DFT results

crystal  space group  system  functional  result
Si2TiV  Pmmm  -  PBEsol  near-Fermi-level density of states (DOS, window half-width ≈ 0.2 eV) 0.698 states/eV per atom; average v_F 3.607 10⁵ m/s
AlB2-type YB2  P6/mmm  +1.6% biaxial strain in the (0001) plane  PBEsol  near-Fermi-level density of states (DOS, window half-width ≈ 0.2 eV) 0.319 states/eV per atom; average v_F 6.042 10⁵ m/s; strain energy per atom 7.310 meV per atom; mean in-plane stress σ_∥ (positive = tensile) 6.097 GPa